crystal & space group & system & theory & result \\
\hline
rutile SnO$_{2}$ & P4$_{2}$/mnm & +1% biaxial strain in the (001) plane & PET-MAD-S 1.6 (machine-learned potential) & energy relative to the unstrained cell 2.335 meV/atom; mean in-plane stress, positive in tension 3.042 GPa \\
monoclinic MgCdZnO$_{3}$ & Cm & +1.5% shear strain between [010] and [001] & PBEsol+U & energy relative to the unstrained cell 0.508 meV/atom; shear stress 0.851 GPa \\
tetragonal MgAg$_{2}$SiS$_{4}$ & I$\bar{4}$ & +4.5% biaxial strain in the (001) plane, other dimensions held & DFT (PBEsol) & energy relative to the unstrained cell 33.38 meV/atom; mean in-plane stress, positive in tension 5.124 GPa \\
tetragonal Zr$_{2}$GeSiO$_{8}$ & I$\bar{4}$ & -1.2% uniaxial strain along [001] & MACE-MPA-0 (machine-learned potential) & energy relative to the unstrained cell 1.057 meV/atom; uniaxial stress, positive in tension -2.687 GPa \\
GaInAsSb & Pmm2 & +2% uniaxial strain along [010], other dimensions held & PET-OMat-S (machine-learned potential) & energy relative to the unstrained cell 3.147 meV/atom; uniaxial stress, positive in tension 1.661 GPa \\
rock-salt LaAs & Fm$\bar{3}$m & +1.5% uniaxial strain along [110] & PBE+D3(BJ) & energy relative to the unstrained cell 1.707 meV/atom; uniaxial stress, positive in tension 1.287 GPa \\
ScNaF4 & R-3m & +2.4% uniaxial strain along [0001], other dimensions held & PET-MAD-S 1.6 (machine-learned potential) & energy relative to the unstrained cell 1.890 meV/atom; uniaxial stress, positive in tension 2.044 GPa \\
FeNiB2 & Pmc21 & +0.75% biaxial strain in the (001) plane & PET-MAD-S 1.6 (machine-learned potential) & energy relative to the unstrained cell 1.288 meV/atom; mean in-plane stress, positive in tension 3.496 GPa \\
wurtzite MgTe & - & +3% uniaxial strain along [1-100], other dimensions held & PET-OMAD-S (machine-learned potential) & energy relative to the unstrained cell 4.686 meV/atom; uniaxial stress, positive in tension 1.484 GPa \\
BaSrTi2O6 & P4/mmm & +1.6% uniaxial strain along [001] & AM05 & energy relative to the unstrained cell 2.577 meV/atom; uniaxial stress, positive in tension 4.185 GPa \\
rhombohedral TlBiS$_{2}$ & R$\bar{3}$m & +1.5% biaxial strain in the (0001) plane, other dimensions held & DFT (PBE) & energy relative to the unstrained cell 3.640 meV/atom; mean in-plane stress, positive in tension 1.411 GPa \\
tetragonal ordered Zr$_{0.5}$Ti$_{0.5}$O$_{2}$ & I$\bar{4}$m2 & -0.5% uniaxial strain along [110] & rigid-ion Morse (force field) & energy relative to the unstrained cell 0.197 meV/atom; uniaxial stress, positive in tension -0.971 GPa \\
rhombohedral Mg$_{2}$AsCl & R3m & +2.25% uniaxial strain along [0001], other dimensions held & DFT (PBE) & energy relative to the unstrained cell 0.896 meV/atom; uniaxial stress, positive in tension 0.484 GPa \\
zincite (ZnO) & - & -2.4% biaxial strain in the (0001) plane, other dimensions held & SevenNet-l3i5+D3(BJ) (machine-learned potential) & energy relative to the unstrained cell 14.23 meV/atom; mean in-plane stress, positive in tension -8.187 GPa \\
chalcopyrite CuAlS$_{2}$ & - & -2% uniaxial strain along [001] & PET-OMat-S+D3(BJ) (machine-learned potential) & energy relative to the unstrained cell 1.300 meV/atom; uniaxial stress, positive in tension -1.101 GPa \\
CdZnSeTe & R3m & +1.2% biaxial strain in the (10-10) plane & Stillinger-Weber (force field) & energy relative to the unstrained cell 2.320 meV/atom; mean in-plane stress, positive in tension 1.088 GPa \\
hexagonal MoN & P6$_{3}$/mmc & +1% biaxial strain in the (0001) plane & MACE-MPA-0 (machine-learned potential) & energy relative to the unstrained cell 4.777 meV/atom; mean in-plane stress, positive in tension 7.500 GPa \\
cubic K$_{2}$SnBr$_{6}$ & - & -1.6% biaxial strain in the (001) plane & DFT (PBEsol) & energy relative to the unstrained cell 1.229 meV/atom; mean in-plane stress, positive in tension -0.356 GPa \\
orthorhombic KLaTi$_{2}$O$_{6}$ & Amm2 & +3.38% shear strain between [100] and [001] & DFT (PBE) & energy relative to the unstrained cell 3.794 meV/atom; shear stress 2.972 GPa \\
Ba2HfPbO6 & P4/mmm & +3% uniaxial strain along [100] & SevenNet-l3i5 (machine-learned potential) & energy relative to the unstrained cell 8.620 meV/atom; uniaxial stress, positive in tension 5.685 GPa \\
SnPtSe$_{4}$ & - & two-dimensional (2D) nanosheet, +1% biaxial strain in its plane & r2SCAN meta-GGA & energy relative to the unstrained cell 2.133 meV/atom; mean in-plane stress, positive in tension 0.910 N/m \\
L12 Ni$_{3}$Pt & - & +2.25% biaxial strain in the (001) plane & MEAM (force field) & energy relative to the unstrained cell 9.186 meV/atom; mean in-plane stress, positive in tension 5.333 GPa \\
monoclinic PtCu$_{3}$ & C2/m & +4.5% shear strain between [100] and [010] & EAM (force field) & energy relative to the unstrained cell 2.831 meV/atom; shear stress 1.706 GPa \\
Y2LuScO6 & P3m1 & -0.75% biaxial strain in the (0001) plane & DFT (PBE) & energy relative to the unstrained cell 1.389 meV/atom; mean in-plane stress, positive in tension -2.180 GPa \\
ordered W$_{0.5}$Mo$_{0.5}$Se$_{2}$ & - & two-dimensional (2D) nanosheet, -2.4% biaxial strain in its plane & Stillinger-Weber (force field) & energy relative to the unstrained cell 17.37 meV/atom; mean in-plane stress, positive in tension -3.860 N/m \\
monoclinic ordered Sn$_{0.625}$Si$_{0.375}$ & Cm & +1.5% shear strain between [010] and [001] & PET-MAD-S 1.6 (machine-learned potential) & energy relative to the unstrained cell 0.594 meV/atom; shear stress 0.429 GPa \\
trigonal NiPd & P$\bar{3}$m1 & -2.25% uniaxial strain along [1-100], other dimensions held & PET-OMat-S (machine-learned potential) & energy relative to the unstrained cell 5.743 meV/atom; uniaxial stress, positive in tension -6.347 GPa \\
rhombohedral ordered LiCl$_{0.5}$I$_{0.5}$ & R$\bar{3}$m & -3.6% biaxial strain in the (10-10) plane, other dimensions held & DFT-LDA & energy relative to the unstrained cell 14.15 meV/atom; mean in-plane stress, positive in tension -3.285 GPa \\
monoclinic ZrGeSi$_{4}$N$_{8}$ & Pm & -2.4% biaxial strain in the (001) plane & DFT (PBE) & energy relative to the unstrained cell 15.03 meV/atom; mean in-plane stress, positive in tension -8.469 GPa \\
Co2GaAl & P4/mmm & +0.8% biaxial strain in the (100) plane & PET-MAD-S 1.6 (machine-learned potential) & energy relative to the unstrained cell 1.337 meV/atom; mean in-plane stress, positive in tension 2.431 GPa \\
monoclinic Sn$_{5}$Ge$_{5}$Si$_{2}$ & Cm & +5.4% shear strain between [100] and [010] & PET-OMat-S (machine-learned potential) & energy relative to the unstrained cell 9.531 meV/atom; shear stress 2.006 GPa \\
CsCl-type LaHg & - & +3% biaxial strain in the (001) plane & CHGNet 0.3.0 (machine-learned potential) & energy relative to the unstrained cell 1.816 meV/atom; mean in-plane stress, positive in tension 0.423 GPa \\